Computed values

r2SCAN+U gives Fe20TiO32 (space group R32) a G of 64 GPa and a Young's modulus of 170 GPa.
r2SCAN meta-GGA gives KMn3CuAs3 (space group P4/nmm, no. 129) a G of 21 GPa and a Young's modulus of 52 GPa.
r2SCAN+rVV10 gives NaBi2VO6 (space group Cc, no. 9) a G of 22 GPa and a Young's modulus of 59 GPa.
r2SCAN+rVV10 predicts that SrB2O3(OH)2 (space group P21/c, no. 14) has a G of 65 GPa and a Young's modulus of 165 GPa.
r2SCAN meta-GGA predicts that Mn23B6 (space group Fm-3m, no. 225) has a G of 99 GPa and a Young's modulus of 225 GPa.
r2SCAN meta-GGA gives NaFe2O5 (space group Cmcm, no. 63) a G of 51 GPa and a Young's modulus of 127 GPa.
r2SCAN meta-GGA predicts that Ni3PdP2 (space group P-62m, no. 189) has a G of 37 GPa and a Young's modulus of 104 GPa.
DFT (PBEsol) predicts that Nb3Fe2Co4Al3 (space group P-3m1, no. 164) has a G of 94 GPa and a Young's modulus of 246 GPa.
r2SCAN+U+rVV10 gives Ca3Co2O5Br2 (space group Imm2, no. 44) a G of 34 GPa and a Young's modulus of 84 GPa.
r2SCAN meta-GGA predicts that FeRhAl2 (space group I4/mmm) has a G of 94 GPa and a Young's modulus of 237 GPa.
r2SCAN meta-GGA gives La5GdTh8Pu (space group P3m1, no. 156) a G of 27.7 GPa and a Young's modulus of 66 GPa.
r2SCAN meta-GGA gives Cu8Si (space group Fm-3m, no. 225) a G of 56 GPa and a Young's modulus of 150 GPa.
r2SCAN meta-GGA predicts that Cr2P (space group Pnma, no. 62) has a G of 80 GPa and a Young's modulus of 189 GPa.
r2SCAN meta-GGA gives Ta4V13Cr3B16 (space group I4/m, no. 87) a G of 221.8 GPa and a Young's modulus of 521 GPa.
r2SCAN+U gives CuO2 (space group Pa-3, no. 205) a G of 101 GPa and a Young's modulus of 260 GPa.
r2SCAN meta-GGA gives V11Mn8Al5 (space group Cmmm, no. 65) a G of 84 GPa and a Young's modulus of 198 GPa.
r2SCAN+U+rVV10 predicts that CdMn2UO6 (space group R3, no. 146) has a G of 39 GPa and a Young's modulus of 106 GPa.
r2SCAN+U predicts that CuSnO3 (space group Cc) has a G of 73 GPa and a Young's modulus of 193 GPa.
r2SCAN meta-GGA predicts that MnAlSi (space group P4/nmm, no. 129) has a G of 82 GPa and a Young's modulus of 204 GPa.
r2SCAN meta-GGA gives CaGe2As2 (space group R-3m, no. 166) a G of 43 GPa and a Young's modulus of 101 GPa.
r2SCAN+U gives AgFeF5 (space group C2/c, no. 15) a G of 25 GPa and a Young's modulus of 61 GPa.
r2SCAN meta-GGA predicts that Cr25Ge3 (space group P-4m2, no. 115) has a G of 108 GPa and a Young's modulus of 214 GPa.
r2SCAN meta-GGA gives TaNb7Mn16Sn8 (space group Fm-3m) a G of 48 GPa and a Young's modulus of 126 GPa.
r2SCAN meta-GGA predicts that MnSi2B12 (space group Pnma, no. 62) has a G of 142 GPa and a Young's modulus of 335 GPa.
r2SCAN+D4 gives TiAg2 (space group P-3m1, no. 164) a G of 29 GPa and a Young's modulus of 80 GPa.
DFT (PBEsol) predicts that Zr3O (space group R-3m, no. 166) has a G of 78 GPa and a Young's modulus of 197 GPa.
r2SCAN meta-GGA predicts that MgGeO3 (space group C2/m, no. 12) has a G of 95 GPa and a Young's modulus of 237 GPa.
r2SCAN meta-GGA gives Sm5Fe2Ga (space group I4/mcm, no. 140) a G of 17 GPa and a Young's modulus of 47 GPa.
r2SCAN meta-GGA predicts that LiSr3Ni2N3 (space group Cccm, no. 66) has a G of 40 GPa and a Young's modulus of 102 GPa.
r2SCAN+U+rVV10 predicts that ZnMnGeO4 (space group Pnma, no. 62) has a G of 49 GPa and a Young's modulus of 131 GPa.
r2SCAN meta-GGA gives MnOs2B (space group R3m) a G of 166 GPa and a Young's modulus of 413 GPa.
r2SCAN meta-GGA predicts that Sr8Ru4WTeO24 (space group C2/m, no. 12) has a G of 53 GPa and a Young's modulus of 139 GPa.